{"formula": "an O vacancy with added N near the interface of amorphous SiO2 on amorphous InGaZnO4", "case": "2.2 Å into the amorphous InGaZnO4 from interface 2", "xc": "r²SCAN", "remark": "one site in one model; a metastable level in HSE06; the glass itself may hold the carrier; the defect moves or rebonds away from this site; includes a wider rearrangement of the stack; an unsure charge correction; the same calculation in HSE06 missed its lab check", "trap energy ET − EV for the +3/+2 transition, with respect to the a-InGaZnO₄ valence band [eV]": 1.50}
{"formula": "ZnSe (F-43m) with N on 1.56% of the Se sites (3.4×10²⁰ cm⁻³)", "case": "periodic array of neutral dopants, at the undoped r2SCAN lattice, no spin-orbit coupling", "xc": "TASK on r2SCAN geometries", "remark": "not checked against measurements", "band velocity at the Fermi surface normalized to the undoped band's (corrected for the dopant array's band folding)": 0.96, "spectral weight of the band crossing EF after unfolding [%]": 96, "N-derived fraction of the band at the Fermi level EF [%]": 2.4, "projected weight of the undoped band on the atom to be replaced, at the Fermi surface [%]": 1.2}
{"formula": "Pca2₁ ZrO₂ with 6.25% Ho on cation sites, compensated by vacancies on 1.56% of O sites", "case": "fully relaxed (zero stress), one Zr₃₀Ho₂O₆₃ SQS realization, single ferroelectric domain, Voigt axes 1 ∥ long lattice vector and 3 ∥ P counted from fluorite", "xc": "r²SCAN", "remark": "not checked against measurements", "piezoelectric tensor element e33 [C m⁻²]": -1.31, "piezoelectric tensor element e31 [C m⁻²]": -1.51, "piezoelectric tensor element e32 [C m⁻²]": -1.76, "piezoelectric tensor element e15 [C m⁻²]": -0.23, "piezoelectric tensor element e24 [C m⁻²]": 0.71}
{"formula": "bixbyite yttrium oxide", "case": "(Al_Y–V_O) defect complex, charge -1, spin 1/2, on the Y site with 6 O at a mean 2.28 Å, about C1 symmetry, nucleus: O with 4 Y at 2.25 to 2.34 Å, 4.35 Å from the atom with the most spin", "xc": "HSE", "¹⁷O A_iso [MHz]": -7.03, "anisotropic ¹⁷O hyperfine coupling constant b (A∥ = a + 2b) [MHz]": -1.35, "¹⁷O NQCC [MHz]": -0.83, "quadrupolar asymmetry parameter ηQ": 0.56, "spin density integrated over the atom's Voronoi cell [electrons]": 0.027, "PAW-sphere s spin population of the atom [electrons]": 0.001}
{"formula": "HfC", "sg": "Fm-3m", "case": "Mo migration by the vacancy mechanism, on Hf's site, paired with a vacancy of Hf", "xc": "RPBE on r2SCAN geometries", "remark": "not checked against measurements", "impurity–vacancy binding energy (positive if attractive) [eV]": 0.79}
{"formula": "Ge(100)-(2×1):H with H–Ge–Ge–H dimers", "case": "N atom (in C6H14N; bonded to 2 C, and to Ge of the surface) of the adsorbed product of the step Ge-H* + SiH3(NiPr2) → Ge-NiPr2* + SiH4, adsorbed at an areal density of 0.78/nm²", "xc": "HSE06 ΔSCF on r2SCAN+rVV10 geometries", "remark": "the product may have lower forms", "binding energy Eb of the nitrogen 1s level with respect to the vacuum level of the surface without adsorbates (calibrated to one measured line) [eV]": 402.04}
{"formula": "non-crystalline In-Ga oxide of metal composition In:Ga = 3:1", "case": "In atom (bonded to 6 O; 3.31 Å from the defect) at an O vacancy holding two H (charge +2; as one H on metal and a hydroxyl; the missing O was bonded to 2 In and 2 Ga; nearest metals Ga at 1.8 Å, In at 2.4 Å, Ga at 2.4 Å, In at 2.4 Å and Ga at 3.4 Å)", "xc": "r²SCAN", "remark": "such values missed their lab check, which had only other elements; a learned potential made the glass", "indium-115 quadrupolar coupling C_Q [MHz]": 134, "ηQ": 0.55}
{"formula": "HZO", "sg": "Pc", "case": "(C_O–Ga_Hf) defect complex, polar orthorhombic phase, Hf and Zr in alternate (001) planes, charge 0, spin 1/2, on the O site with 2 Hf and 1 Zr at a mean 2.11 Å, about C1 symmetry, nucleus: O with 1 C at 1.44 Å, 1 Hf at 2.11 Å and 2 Zr at 2.24 to 2.83 Å, 1.44 Å from the atom with the most spin", "xc": "PBEsol on HSE06 geometries", "remark": "this charge is never the stable one", "¹⁷O A_iso [MHz]": -0.79, "anisotropic ¹⁷O hyperfine coupling constant b (A∥ = a + 2b) [MHz]": -12.4, "¹⁷O NQCC [MHz]": -6.90, "spin density integrated over the atom's Voronoi cell [electrons]": 0.077}
{"formula": "Ce-doped Zn₂SnO₄ (P₄₁₂₂), 12.5% Ce_Zn, 3.1×10²¹ cm⁻³", "case": "periodic neutral impurity centers, 4 O in the first coordination shell, pristine r2SCAN lattice vectors, non-SOC calculation", "xc": "LAK on r2SCAN geometries", "remark": "not checked against measurements", "mean energy of the third-lowest majority-spin Ce f level in the conduction band (above the valence band edge) [eV]": 5.28, "bottom of the third-lowest majority-spin Ce f level in the conduction band (above the valence band edge) [eV]": 4.47, "top of the third-lowest majority-spin Ce f level in the conduction band (above the valence band edge) [eV]": 6.28, "filling of the third-lowest majority-spin Ce f level in the conduction band [%]": 0.0, "share on Ce of the third-lowest majority-spin Ce f level in the conduction band [%]": 84}
{"formula": "vacancy-compensated layered hexagonal GaN (buckling fixed at zero, 18.8 cation% Ca, 6.25% of N sites vacant)", "case": "relaxed lattice parameters and positions (zero stress), one Ga₃₉Ca₉N₄₅ SQS, no configurational averaging", "xc": "HSE06 on r2SCAN+rVV10 geometries", "remark": "not checked against measurements", "E_VBM − E_VBM(wurtzite), aligned at the anions [eV]": 0.40, "conduction band minimum relative to that of the wurtzite phase, anion-aligned [eV]": 0.36}
{"formula": "a single In adatom at a close-packed step of Mo(110)", "xc": "transition-state theory on RPBE with r2SCAN+rVV10's prefactor", "remark": "the same calculation in r2SCAN+rVV10 missed its lab check on barriers; the prefactor is assumed, and may be tenfold off", "frequency per pathway of exchange descent at the step edge at 25 °C [s⁻¹]": 1.1e-07, "frequency per pathway of exchange descent at the step edge at 100 °C [s⁻¹]": 0.00080, "frequency per pathway of exchange descent at the step edge at 250 °C [s⁻¹]": 20, "frequency per pathway of exchange descent at the step edge at 400 °C [s⁻¹]": 5600}
{"formula": "amorphous Si₃N₄ functionalized with NH₂ (4.3/nm²) and NH (4.3/nm²)", "case": "etch step (*N)SiF3 + HF(g) + HF(g) → *NH + HF(g) + SiF4(g) (HF breaking the last Si-N back bond, with a second HF as the proton's relay; once the site has reacted with 2 HF), reaction site: Si, initial bonds to F: 1.57, 1.58 and 1.59 Å, to N: 1.68 Å, bond broken: 1.68 Å, cell area: 1.16 nm²", "xc": "RPBE//r2SCAN+rVV10", "remark": "not checked against measurements; its edge-sharing tetrahedra may be unusually reactive; one patch of a glass that a learned potential made; one site of one small amorphous model; the by-product is still bonded; the reference surface relaxed to a lower form; the surface is metastable, as it has a lower form", "reaction energy before product desorption (relative to isolated reactants) [eV]": -0.56}
{"formula": "hydroxyl-covered anatase TiO₂(001) with a terminal OH density of 4.7 × 10¹⁴ cm⁻²", "case": "I atom (bonded to Hf) of intact adsorbed HfI4, adsorbed at an areal density of 0.78/nm²", "xc": "PBEsol ΔSCF on r2SCAN+rVV10 geometries", "remark": "not checked against measurements; the real surface's full reconstruction is left out", "chemical shift ΔEb of the iodine 3d5/2 binding energy relative to iodine bonded to hafnium in HfI₄ vapour [eV]": -1.80}
{"formula": "zircon-type hafnium silicate", "case": "Fe_Hf, global-minimum configuration found for each charge state", "xc": "r²SCAN", "remark": "not checked against measurements", "charge-state -1 relaxation volume, Fermi level pinned to the valence band edge [Å3]": -2.4, "V_rel (q = -1, EF = CBM) [Å3]": -6.4}
{"formula": "non-crystalline In-Ga oxide of metal composition In:Ga = 1:2", "case": "O atom (bonded to 1 In and 2 Ga; 2.64 Å from the defect) at an O vacancy holding two H (charge +2; as one H on metal and a hydroxyl; the missing O was bonded to 2 In and 1 Ga; nearest metals Ga at 1.9 Å, In at 2.7 Å, Ga at 3.0 Å, Ga at 3.2 Å and In at 3.4 Å)", "xc": "LAK on r2SCAN geometries", "remark": "such values missed their lab check; a learned potential made the glass", "¹⁷O QCC (C_Q) [MHz]": 5.15}
{"formula": "aluminum arsenide", "case": "(Si_Al–Si_Al) defect complex, charge 0, Cs symmetry, local vibrational mode: the highest of 6 found about its light atoms", "xc": "HSE06 at r2SCAN's lattice", "remark": "the defect has a further local mode, which wasn't calculated; may lie within the host's longitudinal optical band", "harmonic frequency calculated in the 64-atom host supercell with one k-point [1/cm]": 416}
{"formula": "Hf replacing Si near the interface of (100)-oriented orthorhombic Hf₀.₅Zr₀.₅O₂ on amorphous SiO₂", "case": "distance to interface 2 = 1.0 Å, in a-SiO₂, O coordination number 5", "xc": "HSE", "remark": "one site in one model; this method missed its lab check", "17O isotropic hyperfine interaction at the main spin-bearing atom, charge state +1 [MHz]": -43.8}
{"formula": "amorphous In-Zn oxide (In:Zn = 1:3)", "case": "O atom (bonded to 2 In and 2 Zn; to 1 In and 2 Zn without the defect; 3.82 Å from the defect) at an O vacancy holding one H (charge -1; as H on metal; the missing O was bonded to 3 In and 1 Zn; nearest metals Zn at 1.8 Å, In at 1.9 Å, Zn at 2.0 Å, In at 2.8 Å and In at 3.7 Å)", "xc": "r²SCAN", "remark": "not checked against measurements; a learned potential made the glass; it may ionize in a larger cell; metals trap two of the electrons, and in HSE06 such forms are almost never as stable as charge +1; includes a lasting rearrangement of the glass; without the cell's charged background, about 0.2 eV higher per unit of positive charge; with the core hole its sign may differ", "initial-state contribution to the O 1s binding energy shift from the average over O atoms in the defect-free film [eV]": 0.26, "ΔEB(O 1s, initial state) with respect to the same site in the defect-free cell [eV]": 0.50}
{"formula": "Ta-substituted β-Ga₂O₃ (C2/m, Ta on Ga sites, Ta/(Ta+Ga) = 8.33 at.%, 3.2×10²¹ cm⁻³)", "case": "neutral impurity under periodic boundary conditions, site surrounded by 6 O, site-symmetry group m (Cs), cell held at the undoped r2SCAN lattice, without spin-orbit coupling", "xc": "HSE06 on r2SCAN geometries", "remark": "not checked against measurements; dopant states pin the Fermi level, so the carrier count is an estimate", "EV(doped) − EV(undoped) with the host cores aligned [eV]": -0.147, "spectral weight retained by the valence band edge [%]": 95, "Ta share of the VB edge [%]": 0.2, "dopant-induced CB edge shift (host-core reference) [eV]": -0.017, "spectral weight PKm(k) of the conduction band edge state [%]": 68, "Ta contribution to the conduction band minimum [%]": 14}
{"formula": "wurtzite Al₀.₆₇Sc₀.₃₃N(0001) thin-film capacitor with its top and bottom Pt(111) electrodes shorted together", "case": "8 cation planes thick, ordered alloy with zigzag chains of the rarer cation, fcc Pt strained to fit the film, abrupt single-domain model, polarized from bottom to top, with one added N atom in the layer of cation plane 5 from the bottom, one per 55 Å², neutral cell, planes counted from the interface that the polarization points away from", "xc": "r2SCAN+rVV10", "remark": "not checked against measurements", "DOS at the Fermi level in cation layer 7 [per eV per cation]": 0.011, "DOS at the Fermi level in cation layer 8 [per eV per cation]": 0.017}
{"formula": "amorphous InGaZnO_x (In/Ga/Zn molar ratio 1/4/1)", "case": "Ga atom (bonded to 4 O; 3.90 Å from the defect) at interstitial H (charge +1; as a hydroxyl; nearest metals Ga at 2.5 Å, Ga at 2.6 Å, Ga at 2.6 Å, Ga at 3.1 Å and Ga at 3.2 Å)", "xc": "r²SCAN", "remark": "not checked against measurements; a learned potential made the glass; without the cell's charged background, about 0.2 eV higher per unit of positive charge; with the core hole its sign may differ", "initial-state contribution to the Ga 1s binding energy shift from the average over Ga atoms in the defect-free film [eV]": 0.13, "ΔEB(Ga 1s, initial state) with respect to the same site in the defect-free cell [eV]": 0.09}
{"formula": "am-SiO₂ with a surface OH concentration of 4.1 per nm²", "case": "C atom (in a molecule with no bond to the surface; bonded to 3 H and Si; one of 2 alike) of intact adsorbed SiMe2Cl2, adsorbed at an areal density of 0.69/nm²", "xc": "r2SCAN+rVV10", "remark": "one small patch, and a learned potential made the glass; the surface is metastable, as it has a lower form", "r(C-H) [Å]": 1.09, "r(C-Si) [Å]": 1.84, "height h above the top non-H atom of the adsorbate-free slab [Å]": 1.5}
{"formula": "C_N (inner site) in free-standing monolayer MoSi₂N₄", "xc": "r2SCAN+rVV10", "remark": "depends on the cell's size; not checked against measurements", "formation energy when neutral (from graphite and N2 gas) [eV]": 3.18}
{"formula": "3C-silicon carbide", "sg": "F4̄3m", "case": "Pt_Si, 3C polytype, charge +1, spin 1/2, about C1 symmetry, nucleus: Si with 4 C at 1.88 Å, 3.15 Å from the atom with the most spin", "xc": "r2SCAN on HSE06 geometries", "spin density integrated over the atom's Voronoi cell [electrons]": 0.017}